{"compound": "Hf(HCl)Cp(NH) adsorbed on Hf/N-terminated HfN(100)", "method": "rev-vdW-DF2", "remark": "some starts fell apart, so it may be short-lived", "d(Hf_ads–N_surf), shortest [angstrom]": 2.23, "d_min(Hf_ads-Hf_surf) [angstrom]": 3.06, "d(C_ads–Hf_surf), shortest [angstrom]": 2.71, "d(N_ads–Hf_surf), shortest [angstrom]": 2.32, "maximum Hf-C bond length within the adsorbate [angstrom]": 2.59, "longest intra-adsorbate C-C bond length [angstrom]": 1.45}